Simulation summary

crystal & symmetry & case & functional & remark & result \\
\hline
C diffusion along the coincidence interface of W(001) with TiN(001) & - & 8:9 coincidence cell, rotation angle 45°, TiN strained by -0.2% and -0.2% & r2SCAN & this method missed its lab check; an idealized interface & solute segregation energy from the preferred site in bulk tungsten (negative for binding) -2.70 eV \\
diamond cubic Si & Fd-3m & Se on Si's site next to interstitial H, in its lowest form at each charge & HSE06 & - & ΔE$_{form}$ at ε$_{vol}$ = -1.5% (hydrostatic), q = +1, E$_F$ at VBM 84 meV; ΔE$_{form}$ at ε$_{vol}$ = +1.5% (hydrostatic), q = +1, E$_F$ at VBM -84 meV; strain-induced change in formation energy of the defect in charge state +1 with the Fermi level at the valence band maximum, most favourable orientation, (001) biaxial strain of -2% 222 meV; strain-induced change in formation energy of the defect in charge state +1 with the Fermi level at the valence band maximum, most favourable orientation, (001) biaxial strain of +2% 14 meV; formation enthalpy change of the defect in charge state +1 with uniaxial loading along [110] to -1% strain, preferred orientation, Fermi energy at the valence-band edge 88 meV; formation enthalpy change of the defect in charge state +1 with uniaxial loading along [110] to +1% strain, preferred orientation, Fermi energy at the valence-band edge -14 meV \\
β-Si$_3$N$_4$(0001) surface terminated with 6.0 F and 6.0 NH per nm² & - & etch step (*N)SiF3 + Cl(g) → *N• + SiClF3(g) (Cl• breaking the last Si-N back bond, from the Si side; once the site has reacted with 2 HF), surface area of 1.50 nm² per cell & RPBE//r²SCAN+rVV10 & not checked against measurements; without the halogen atom's spin-orbit coupling & pre-reaction adsorption energy, negative for a bound state -0.24 eV; energy change of reaction, separated reactants to products after desorption -0.81 eV; reaction energy before product desorption, relative to the separated reactants -0.66 eV \\
In-Ga-O in the amorphous phase (In:Ga at. ratio 1:2) & - & O atom (bonded to 3 Ga at 1.86 to 1.97 Å), no defects, quench #8 & r2SCAN & such values missed their lab check; a learned potential made the glass & ¹⁷O quadrupolar coupling constant C_Q 5.63 MHz; EFG asymmetry parameter η 0.65 \\
aqueous [Pt(C5H7O2)(OH)3(H2O)2] & - & octahedral, singlet, ligand bound by 1 C; ligand, in any protonation state: acetylacetonate & B3LYP-D4/C-PCM with 12 explicit outer waters & - & mean Pt–C_ligand bond distance 2.078 Å; average Pt–O distance to the hydroxo ligands 2.009 Å; average Pt–OH₂ bond length 2.148 Å; H-bond count with outer waters (solute as donor) 5; number of hydrogen bonds accepted from outer-sphere water molecules 7 \\
a 6-atom Ta cluster on Pt(111) & - & lowest heaped or upright form & r²SCAN+rVV10 & the program warned about an electronic state & shortest Ta-Ta distance in the cluster 2.61 Å; nearest-neighbour distance to surface Pt 2.45 Å; net Bader charge of the cluster 4.44 e; Hirshfeld-partitioned net spin moment on the supported cluster 0.0 Bohr magnetons; E$_{adh}$ (vs. isolated cluster at its as-adsorbed geometry, positive if bound) 24.92 eV \\
a Si dangling bond (backed by three Si) with B in place of the Si near the interface of SiO2 on Si0.75Ge0.25(001) strained to Si & - & 0.8 Å into the Si0.75Ge0.25 from interface 2 & HISS & one site in one model; shallow levels aren't counted & stable charge state q at E$_F$ = E$_V$ (Si$_{0.75}$Ge$_{0.25}$) 0.00 e; stable charge state at the CBM of Si$_{0.75}$Ge$_{0.25}$ -1 e \\
thermal ALD of Co on Co(0001) from CoCl2, then Si2H6 & - & doses: 10 Pa for 2 s then 100 Pa for 10 s, with 5 s purges & a mean-field microkinetic model on rev-vdW-DF2 (worse than guessing on published processes) & this model missed its lab check; growth may be false or begin too cold, as the functionals may put it too far downhill; some by-products' volatility is assumed; self-limited growth; growth may be false, as a reactant would probably just condense & net Co growth per cycle at 100 °C 21 atoms/nm²; net Co growth per cycle at 200 °C 20 atoms/nm² \\
Ruddlesden-Popper Sr5Ti4O13 with 1 La for Sr and 1 Al for Ti in 2 formula units & - & lowest arrangement found, stress-free, space group C2, the ideal Ruddlesden-Popper cell's axes a ≤ b & LDA & not checked against measurements; functionals disagree on whether it's polar; the cell is polar, so this may be a frozen ferroelectric's response; its symmetry isn't settled; includes local shifts around the defects & ionic contribution to the polarization based on formal charges 1.1 μC/cm² \\
an O vacancy in amorphous Ga2O3 & - & 180-atom sample no. 2 & HSE06 + transition-state theory with r²SCAN prefactors & a learned potential made the glass; not checked against measurements & log10 D (cm²/s) at 100 °C, E$_F$ at the CBM, with trapping in charge state 0 -34.1 \\
4H-carborundum & No. 186 & Ru interstitial, 4H polytype, charge +1, spin 1/2, about Cs symmetry, nucleus: C with 4 Si at 1.86 to 1.98 Å and 1 Ru at 2.35 Å, 2.35 Å from the atom with the most spin & HSE06 & - & Voronoi spin population of the atom 0.067 electrons; integrated s spin density inside the atomic PAW sphere 0.005 electrons; PAW-sphere p spin population of the atom 0.023 electrons \\
zincite (zinc monoxide) & - & Cu–Si complex (Cu$_{\mathrm{Zn}}$–Si$_{\mathrm{Zn}}$), charge state +1, C1 symmetry & HSE06 at r²SCAN's lattice & - & interatomic distance d_Si–O from the defect Si, averaged over 4 adjacent O atoms 1.654 Å \\
zinc-blende gallium monoarsenide & No. 216 & O–Se complex (O$_{\mathrm{As}}$–Se$_{\mathrm{As}}$), charge +1, spin 1/2, about Cs symmetry, nucleus: Ga with 2 As at 2.46 Å and 1 Se at 2.58 Å, with the most spin & HSE06 & this charge is never the stable one; the isotropic part lacks core polarization & principal value of A(⁶⁹Ga) closest to zero 2392 MHz; intermediate-magnitude principal value of the ⁶⁹Ga hyperfine tensor 2395 MHz; largest-magnitude principal value of the ⁶⁹Ga hyperfine tensor 2619 MHz \\
bixbyite diindium trioxide & - & Se-for-O substitution, μ$_{tot}$(q = +5) = 1 μB, μ$_{tot}$(q = +4) = 0 μB & HSE06 & it has rearranged away from the named sites; one charge is never the lowest (negative U); an unsure charge correction; such barriers missed their lab check, and real ones can be far lower & Marcus electron-capture barrier, q = +5 0.61 eV \\
silicon vacancy close to the Si(111)/SiO$_2$ interface & - & 1.5 Å into the Si from interface 2, at a site bonded to 4 Si & TASK & one site in one model; a nearby site is lower; a lower state of another sort isn't counted; includes a wider rearrangement of the stack; the carrier is trapped on other atoms nearby; the same calculation in HSE06 missed its lab check & defect effective U parameter centered on charge state -1 0.74 eV \\
amorphous HfO$_2$ (6.7 F nm⁻²) & - & ligand transfer F* + Ga(CH3)3 → CH3* + GaF(CH3)2, which hands CH3 to a top Hf atom (originally bonded to 5 F and 1 O), surface area of 1.19 nm² per cell & rev-vdW-DF2//r²SCAN+rVV10 & not checked against measurements; one patch of a glass that a learned potential made; the surface is metastable, as it has a lower form & pre-reaction adsorption energy, negative for a bound state -0.73 eV; energy change of reaction, separated reactants to products after desorption 0.91 eV; reaction energy before product desorption, relative to the separated reactants -0.36 eV; product desorption energy 1.27 eV \\
gas-phase dissociative ionization e⁻ + TaCl4(Me-amd) → TaCl3(Me-amd) + Cl⁺ + 2 e⁻ & - & Me-amd: N,N'-dimethylacetamidinato & ωB97M-V//ωB97X-D3(BJ) & not checked against measurements & reaction threshold energy from thermochemistry at 0 K 16.77 eV \\
C solute atom at the [1$\bar{1}$0]-axis Σ3 symmetric tilt CSL boundary on the (112) plane of bcc Ta & - & 0.80 nm² per solute atom & r2SCAN & only its sign was checked against measurements; the host has moments that may be an artifact & effect of solute on work of separation, per solute atom, Rice-Wang (positive = cohesion-enhancing, negative = embrittling), without solute rearrangement to other surface sites 0.47 eV; areal change in separation energy caused by the solute, with no solute rearrangement to other sites on the fracture surface 0.09 J/m^2 \\
entrance-channel complex of the gas-phase protolysis reaction Cu(acac)2 + (CH₃)₂NNH₂ = Cu(CH₃N(CH₃)NH)(acac) + Hacac & - & doublet; Hacac: acetylacetone (enol), acac: acetylacetonate & ωB97X-D3(BJ) & - & separation of the hydrogen and oxygen atoms between which the reaction forms a bond 2.35 Å; Mayer bond order for the hydrogen–oxygen bond established in the course of the reaction 0.00 \\
Me-amd* → CH$_3$NC(CH$_3$)NCH$_2$* + H* on the (110) surface of RuAl, Al/Ru-terminated & - & Me-amd: N,N'-dimethylacetamidinate & harmonic transition-state theory on RPBE//rev-vdW-DF2 & - & log10 k$_f$(200 °C) in s⁻¹ 5.4; log10 k$_f$(300 °C) in s⁻¹ 6.7; log10 k$_f$(400 °C) in s⁻¹ 7.5; log₁₀(k_−1/s⁻¹), reverse step, per site with θ = 1 for each reacting adsorbate, T = 300 °C 4.4 \\
In-Zn-O in the amorphous phase (In:Zn at. ratio 1:1) & - & O atom (of a hydroxyl; neighbours In at 2.19 Å (which has 6 O), In at 2.22 Å (6 O); H at 0.974 Å; 0.97 Å from the defect) at interstitial H (charge -1; as a hydroxyl; nearest metals Zn at 2.6 Å, Zn at 2.6 Å, In at 2.7 Å, In at 2.7 Å and Zn at 3.0 Å) & LAK on r²SCAN geometries & such values missed their lab check; a learned potential made the glass; it may ionize in a larger cell; metals trap two of the electrons, and in HSE06 such forms are almost never as stable as charge +1; includes a lasting rearrangement of the glass & ¹⁷O quadrupolar coupling constant C_Q 6.68 MHz; EFG asymmetry parameter η 0.75 \\
aqueous [Y(C2HO4)(H2O)6]²⁺ & - & square antiprismatic, singlet, ligand bound by 2 carboxyl O, protonated at carboxyl O; ligand, in any protonation state: oxalate & ωB97M-V/SMD//B3LYP-D4 with no outer waters & - & lowest Y–O(carboxyl) Wiberg bond index 0.27; highest Y–O(carboxyl) Wiberg bond order 0.37; smallest Y–O(water) Wiberg bond index (WBI) 0.31; max. WBI(Y–OH2) 0.33 \\
H/Ru(0001) (1 ML, fcc hollow) & - & C atom (in C8H21HfO4; bonded to 3 H and C; C-C 1.51 Å) of reacted Hf(OEt)4 (turned into C8H21HfO4 (with H from the slab, on Ru)), areal coverage of 0.63 per square nanometer & r²SCAN ΔSCF on r²SCAN+rVV10 geometries & its lab check passed, but had no case like this; other products may be lower; the hole is probably overscreened in this small cell & C 1s binding energy (referenced to the Fermi level, calibrated to one measured line) 285.35 eV \\
bare NiAl(110) & - & ordered monolayer of the alkyne C20H38 (R-C≡CH → RCC* + ½ H2, R = octadecyl), 4.33 molecules per nm², 1 per cell & rev-vdW-DF2 & this kind of calculation missed its lab check; such tilts were far too large & inclination of the molecular tails to the surface normal 37 degrees \\